DFT results

| Formula | Case | Functional | Remark | Result |
|---|---|---|---|---|
| amorphous 2:1:1 indium-gallium-zinc oxide | O atom (bonded to 2 In and 1 Ga; 2.68 Å from the defect) at an O vacancy holding two H (charge 0; as two H on metals; the missing O was bonded to 2 Ga and 1 Zn; nearest metals Ga at 1.9 Å, Zn at 1.9 Å, Ga at 2.2 Å, Ga at 2.8 Å and In at 3.6 Å) | DFT (r2SCAN) | such values missed their lab check; a learned potential made the glass; includes a lasting rearrangement of the glass | ¹⁷O quadrupolar coupling constant C_Q 5.67 MHz; η (EFG) 0.36 |
| amorphous In-Ga-Zn oxide (In:Ga:Zn = 1:1:2) | O atom (bonded to 1 In, 1 Ga and 2 Zn at 2.02 to 2.11 Å), defect-free, quenched sample 4 | DFT (r2SCAN) | such values missed their lab check; a learned potential made the glass; the sign means little, as η is near 1 | ¹⁷O quadrupolar coupling constant C_Q 3.59 MHz; η (EFG) 0.95 |
| amorphous 3:1:2 indium-gallium-zinc oxide | O atom (bonded to 4 In; 3.58 Å from the defect) at interstitial H (charge -1; as a hydroxyl; nearest metals Zn at 2.3 Å, Zn at 2.5 Å, In at 2.6 Å, In at 2.6 Å and In at 2.9 Å) | DFT (r2SCAN) | such values missed their lab check; a learned potential made the glass; it may ionize in a larger cell; metals trap two of the electrons, and in HSE06 such forms are almost never as stable as charge +1 | ¹⁷O quadrupolar coupling constant C_Q 2.83 MHz; η (EFG) 0.09 |
| amorphous InGaZnO4 of low density (5.24 g/cm³) | O atom (bonded to 2 Ga and 1 Zn at 1.83 to 1.94 Å), defect-free, quenched sample 4 | HSE06 on r2SCAN geometries | such values missed their lab check; a learned potential made the glass | ¹⁷O quadrupolar coupling constant C_Q 5.09 MHz |
| non-crystalline In₂O₃ | O atom (bonded to 4 In; 2.59 Å from the defect) at an O vacancy holding two H (charge +2; as one H on metal and a hydroxyl; the missing O was bonded to 4 In; nearest metals In at 2.0 Å, In at 2.3 Å, In at 2.4 Å, In at 3.0 Å and In at 3.7 Å) | DFT (r2SCAN) | such values missed their lab check; a learned potential made the glass | ¹⁷O quadrupolar coupling constant C_Q -3.06 MHz; η (EFG) 0.36 |
| amorphous 3:2:1 indium-gallium-zinc oxide | O atom (bonded to 1 In and 2 Ga at 1.89 to 2.12 Å), no defects, quench #2 | DFT (r2SCAN) | such values missed their lab check; a learned potential made the glass | ¹⁷O quadrupolar coupling constant C_Q 3.49 MHz; η (EFG) 0.62 |
| In-Zn-O in the amorphous phase (In:Zn at. ratio 1:1) | O atom (bonded to 3 In and 1 Zn; to 2 In and 1 Zn without the defect; 3.62 Å from the defect) at interstitial H (charge -1; as a hydroxyl; nearest metals In at 2.6 Å, In at 2.6 Å, Zn at 2.7 Å, In at 2.7 Å and Zn at 2.7 Å) | HSE06 on r2SCAN geometries | such values missed their lab check; a learned potential made the glass; the structure isn't a minimum in HSE06; it may ionize in a larger cell; metals trap two of the electrons, and in HSE06 such forms are almost never as stable as charge +1; includes a lasting rearrangement of the glass; the sign means little, as η is near 1 | ¹⁷O quadrupolar coupling constant C_Q 2.82 MHz |
| amorphous 5:1:6 indium-gallium-zinc oxide | O atom (bonded to 2 In and 1 Zn; to 2 In, 1 Ga and 1 Zn without the defect; 1.78 Å from the defect) at an O vacancy (charge +2; the missing O was bonded to 2 In and 2 Zn; nearest metals Zn at 1.9 Å, In at 2.2 Å, In at 2.3 Å, Zn at 2.6 Å and Ga at 3.2 Å) | LAK on r2SCAN geometries | such values missed their lab check; a learned potential made the glass | ¹⁷O quadrupolar coupling constant C_Q 4.88 MHz |
| amorphous 5:1:3 indium-gallium-zinc oxide | O atom (bonded to 1 In, 1 Ga and 1 Zn at 1.87 to 2.18 Å), no defects, quench #2 | HSE06 on r2SCAN geometries | such values missed their lab check; a learned potential made the glass | ¹⁷O quadrupolar coupling constant C_Q 3.81 MHz |
| amorphous 1:3:2 indium-gallium-zinc oxide | O atom (bonded to 2 In and 1 Zn at 1.96 to 2.12 Å), no defects, quench #7 | HSE06 on r2SCAN geometries | such values missed their lab check; a learned potential made the glass | ¹⁷O quadrupolar coupling constant C_Q 6.42 MHz |
| amorphous In-Zn oxide (In:Zn = 1:3) | O atom (bonded to 1 In and 3 Zn; 2.66 Å from the defect) at an O vacancy holding one H (charge +1; as H on metal; the missing O was bonded to 1 In and 3 Zn; nearest metals Zn at 1.7 Å, In at 2.1 Å, Zn at 2.2 Å, Zn at 2.5 Å and Zn at 3.1 Å) | DFT (r2SCAN) | such values missed their lab check; a learned potential made the glass | ¹⁷O quadrupolar coupling constant C_Q 2.95 MHz; η (EFG) 0.38 |
| amorphous In-Ga-Zn oxide (In:Ga:Zn = 1:3:6) | O atom (bonded to 2 In and 1 Ga at 1.83 to 2.31 Å), defect-free, quenched sample 2 | LAK on r2SCAN geometries | such values missed their lab check; a learned potential made the glass | ¹⁷O quadrupolar coupling constant C_Q 4.15 MHz |
| Ga-Zn-O in the amorphous phase (Ga:Zn at. ratio 5:1) | O atom (bonded to 3 Ga; 3.59 Å from the defect) at interstitial H (charge -1; as a hydroxyl; nearest metals Zn at 2.4 Å, Ga at 2.4 Å, Ga at 2.9 Å, Ga at 3.1 Å and Ga at 3.6 Å) | HSE06 on r2SCAN geometries | such values missed their lab check; a learned potential made the glass; metals trap two of the electrons, and in HSE06 such forms are almost never as stable as charge +1; includes a lasting rearrangement of the glass | ¹⁷O quadrupolar coupling constant C_Q 6.33 MHz |
| amorphous 2:3:1 indium-gallium-zinc oxide | O atom (bonded to 1 In and 2 Ga; 3.01 Å from the defect) at an O vacancy (charge +2; the missing O was bonded to 1 In and 2 Ga; nearest metals In at 2.1 Å, Ga at 2.3 Å, Ga at 2.5 Å, Ga at 2.6 Å and Ga at 3.5 Å) | DFT (r2SCAN) | such values missed their lab check; a learned potential made the glass | ¹⁷O quadrupolar coupling constant C_Q -4.20 MHz; η (EFG) 0.74 |
| amorphous In-Ga-Zn oxide (In:Ga:Zn = 1:2:1) | O atom (bonded to 1 In, 1 Ga and 1 Zn; 2.97 Å from the defect) at an O vacancy holding one H (charge +1; as H on metal; the missing O was bonded to 1 Ga and 3 Zn; nearest metals Zn at 1.7 Å, Zn at 1.9 Å, Zn at 2.1 Å, Ga at 2.7 Å and In at 3.5 Å) | HSE06 on r2SCAN geometries | such values missed their lab check; a learned potential made the glass | ¹⁷O quadrupolar coupling constant C_Q 5.55 MHz |
| non-crystalline Ga₂O₃ | O atom (bonded to 3 Ga; 2.81 Å from the defect) (the lower in coupling of 2 such) at interstitial H (charge -1; as H on metal; nearest metals Ga at 1.6 Å, Ga at 2.2 Å, Ga at 2.5 Å, Ga at 2.6 Å and Ga at 3.2 Å) | DFT (r2SCAN) | such values missed their lab check; a learned potential made the glass; usually not the lowest form at this charge; includes a lasting rearrangement of the glass | ¹⁷O quadrupolar coupling constant C_Q 5.56 MHz; η (EFG) 0.46 |